With LDA, we obtain for zinc blende GaN with Sr on 8.33% of the cation sites and Sn on 8.33% of the cation sites (stress-free, one quasi-random Ga40Sr4Sn4N48 cell) (remark: not checked against measurements) an energy relative to the wurtzite phase of 13.6 meV per formula unit.
With r2SCAN, we obtain for layered hexagonal AlN doped with 16.7 cat% Lu, held flat (zero stress, one Al40Lu8N48 special quasirandom structure (SQS)) (remark: not checked against measurements) an energy relative to the wurtzite phase of 213.3 meV per formula unit.
Calculations on sphalerite-structure AlN:La (16.7 at.% of cations) (zero stress, one Al40La8N48 special quasirandom structure (SQS)) with r2SCAN+rVV10 (remark: not checked against measurements) yield an energy relative to the wurtzite phase of 143.6 meV per formula unit.
With HSE06 on r2SCAN+rVV10 geometries, we obtain for Gd-doped rocksalt AlN with 16.7% of the cation sites substituted (zero stress, one Al40Gd8N48 special quasirandom structure (SQS)) (remark: the same calculation in r2SCAN+rVV10 missed its lab check) an energy relative to the wurtzite phase of 426.0 meV per formula unit.
Calculations on layered hexagonal phase of GaN containing zinc at 25% and niobium at 12.5% of the cation sites, constrained to stay flat (zero stress, one Ga30Zn12Nb6N48 special quasirandom structure (SQS)) with r2SCAN (remark: not checked against measurements) yield an energy relative to the wurtzite phase of 284.8 meV per formula unit.
With r2SCAN, we obtain for ZB GaN containing 4.17% magnesium and 4.17% titanium (cation basis) (zero stress, one Ga44Mg2Ti2N48 special quasirandom structure (SQS)) (remark: not checked against measurements) an energy relative to the wurtzite phase of 25.4 meV per formula unit.
With PBEsol, we obtain for zinc blende Al0.83Sc0.17N with Lu on 4.17% of the cation sites (stress-free, one quasi-random Al38Sc8Lu2N48 cell) (remark: not checked against measurements) an energy relative to the wurtzite phase of 77.0 meV per formula unit.
With r2SCAN+rVV10, we obtain for Na+Ga co-substituted rocksalt ZnO (cation-site fractions: 25% Na, 25% Ga) (zero stress, one Zn24Na12Ga12O48 special quasirandom structure (SQS)) (remark: this method missed its lab check) an energy relative to the wurtzite phase of -57.6 meV per formula unit.
Calculations on layered hexagonal (held flat) GaN with Sc on 33.3% of the cation sites, with the dopants filling adjacent basal planes in turn (stress-free, Ga32Sc16N48 cell) with LDA (remark: not checked against measurements) yield an energy relative to the wurtzite phase of 209.9 meV per formula unit.
With LDA, we obtain for layered hexagonal phase of AlN containing zinc at 4.17% and zirconium at 4.17% of the cation sites, constrained to stay flat (zero stress, one Al44Zn2Zr2N48 special quasirandom structure (SQS)) (remark: not checked against measurements) an energy relative to the wurtzite phase of 168.0 meV per formula unit.
With r2SCAN, we obtain for sphalerite-structure AlN:B (4.17 at.% of cations) (zero stress, one Al46B2N48 special quasirandom structure (SQS)) (remark: not checked against measurements) an energy relative to the wurtzite phase of 46.6 meV per formula unit.
With HSE06 on r2SCAN+rVV10 geometries, we obtain for cubic rocksalt (B1) GaN doped with zirconium on 18.8% of the cation sites, charge-balanced by vacancies on 6.25% of the cation sites (zero stress, one Ga36Zr9N48 special quasirandom structure (SQS)) (remark: the same calculation in r2SCAN+rVV10 missed its lab check) an energy relative to the wurtzite phase of 489.0 meV per formula unit.
With r2SCAN+rVV10, we obtain for zinc blende Al0.67Sc0.33N with Ca on 18.8% of the cation sites and compensating vacancies on 6.25% of the N sites (stress-free, one quasi-random Al23Sc16Ca9N45 cell) (remark: not checked against measurements) an energy relative to the wurtzite phase of 168.7 meV per formula unit.
With HSE06 on r2SCAN+rVV10 geometries, we obtain for Zn-doped AlN in the planar-constrained layered hexagonal phase (6.25% cation substitution, compensating vacancies at 2.08% of N sites) (zero stress, one Al45Zn3N47 special quasirandom structure (SQS)) (remark: not checked against measurements) an energy relative to the wurtzite phase of 186.9 meV per formula unit.
Calculations on In-doped rocksalt GaN with 33.3% of the cation sites substituted (zero stress, one Ga32In16N48 special quasirandom structure (SQS)) with r2SCAN+rVV10 (remark: this method missed its lab check) yield an energy relative to the wurtzite phase of 720.5 meV per formula unit.
With r2SCAN+rVV10, we obtain for a rocksalt (RS) GaN supercell with substitutional doping of 4.17 Zn per 100 cations and 4.17 O per 100 anions (zero stress, one Ga46Zn2N46O2 special quasirandom structure (SQS)) (remark: this method missed its lab check) an energy relative to the wurtzite phase of 847.3 meV per formula unit.
With r2SCAN+rVV10, we obtain for rock salt GaN with Ca on 12.5% of the cation sites and Zr on 12.5% of the cation sites (stress-free, one quasi-random Ga36Ca6Zr6N48 cell) (remark: this method missed its lab check) an energy relative to the wurtzite phase of 463.2 meV per formula unit.
With LDA, we obtain for layered hexagonal (held flat) GaN with Lu on 33.3% of the cation sites (stress-free, one quasi-random Ga32Lu16N48 cell) (remark: not checked against measurements) an energy relative to the wurtzite phase of 221.9 meV per formula unit.
Calculations on layered hexagonal phase of AlN containing magnesium at 12.5% and tin at 12.5% of the cation sites, constrained to stay flat (zero stress, one Al36Mg6Sn6N48 special quasirandom structure (SQS)) with LDA (remark: not checked against measurements) yield an energy relative to the wurtzite phase of 185.7 meV per formula unit.
Calculations on layered hexagonal Ga0.75Sc0.25N doped with 8.33 cat% Al, held flat (zero stress, one Ga32Sc12Al4N48 special quasirandom structure (SQS)) with PBEsol (remark: not checked against measurements) yield an energy relative to the wurtzite phase of 231.8 meV per formula unit.
With LDA, we obtain for a rocksalt (RS) Al0.67Sc0.33N supercell with substitutional doping of 4.17 Mg per 100 cations and 4.17 O per 100 anions (zero stress, one Al30Sc16Mg2N46O2 special quasirandom structure (SQS)) (remark: the same calculation in r2SCAN+rVV10 missed its lab check) an energy relative to the wurtzite phase of -0.8 meV per formula unit.
With r2SCAN+rVV10, we obtain for B-doped rocksalt AlN with 8.33% of the cation sites substituted (zero stress, one Al44B4N48 special quasirandom structure (SQS)) (remark: this method missed its lab check) an energy relative to the wurtzite phase of 377.7 meV per formula unit.
With r2SCAN, we obtain for Gd-doped rocksalt Al0.83Sc0.17N with 2.08% of the cation sites substituted (zero stress, one Al39Sc8GdN48 special quasirandom structure (SQS)) (remark: the same calculation in r2SCAN+rVV10 missed its lab check) an energy relative to the wurtzite phase of 281.7 meV per formula unit.
Calculations on zinc blende GaN doped with Si on 18.8% of cation sites, charge-compensated by cation vacancies on 6.25% of cation sites (zero stress, one Ga36Si9N48 special quasirandom structure (SQS)) with LDA (remark: not checked against measurements) yield an energy relative to the wurtzite phase of 30.3 meV per formula unit.